Calculated properties

Calculations on Cu2TlInSe4 (I-4) with DFT (PBEsol) yield a ΔHf of -0.31 eV per atom.

With DFT (r2SCAN), we obtain for NaTl2NbSe4 (I-42m) a frequency of the lowest Γ-point optical mode (negative values denote imaginary frequencies) of 24.66 cm⁻¹, an average high-frequency dielectric constant of 6.901, a polarization-averaged long-wavelength refractive index of 2.627 and a refractive index difference ne − no of -0.237.

Calculations on La2LuAlO6 (R-3) with HSE06+BSE (remark: doubtful) yield an Eb (lowest direct exciton) of 0.567 eV, a lowest dipole-allowed exciton energy of 5.593 eV and a real part of the complex refractive index at 589 nm with excitonic effects of 2.129.

With r2SCAN0, we obtain for Pb2MgSnS4 (P2/m) (at the lattice parameters of Pb2MgSnSe4) a calculated band gap of 1.44 eV.

Calculations on Ta3Mn3Ir3Al2Tl (Imm2) (-1.5% biaxial strain in the (001) plane) with DFT (PBEsol) yield an atomic volume of 14.2 A^3/atom.

With DFT (PBEsol), we obtain for Ti2B (R3m) a resistivity ρ at 300 K of 66.0 μΩ-cm.

Calculations on KLiO (I4/mmm) with DFT (PBEsol) yield a ΔHf of -1.38 eV per atom.

With MS2, we obtain for VRh (Pm-3m) a calculated band gap of 0.00 eV.

Calculations on MgGeAs2 (I-42d) (at 4.5 GPa) with DFT (PBEsol) yield a frequency of the lowest Γ-point optical mode (negative values denote imaginary frequencies) of 46.82 cm⁻¹.

With DFT (r2SCAN), we obtain for YTiPt (P4/nmm) (at the lattice parameters of YScPt) an ab-plane electron-phonon resistivity at 300 K of 61.45 μΩ-cm, a 300 K lattice-scattering resistivity along c of 113.6 μΩ-cm, an electron-phonon coupling strength λ of 0.559 and an average distance an electron travels between collisions at 300 K of 2.426 nm.

With hybrid DFT (HSE06), we obtain for Zn3Al (C2/m) (under biaxial strain of +1% in the (010) plane) a calculated band gap of 0.00 eV.

With hybrid DFT (HSE06), we obtain for Mn3FeB4 (Pm) (remark: doubtful) an atomic volume of 9.0 A^3/atom.

With AFQMC, we obtain for magnesium telluride (MgTe) (C2/m) a crystal binding energy relative to isolated atoms of 2.974 eV per atom. Experimentally, MgTe (phase not stated) has a cohesive energy of 2.86 eV per atom (heats of formation).

With hybrid DFT (HSE06), we obtain for TiTa3Si2 (Fmm2) (under biaxial strain of +1.5% in the (001) plane) a DOS within ~0.2 eV of EF of 0.444 states/eV per atom, a total energy per atom referenced to zero strain of 9.554 meV per atom and a mean in-plane normal stress in the tension-positive convention of 6.240 GPa.

With DFT (r2SCAN), we obtain for strontium indate (SrIn2O4) (Cmcm) a ΔHf of -2.20 eV per atom.

With DFT (PBEsol), we obtain for Sc2GaAlN4 (P2/m) (ε_[100] = +1%, uniaxial) a calculated band gap of 1.09 eV.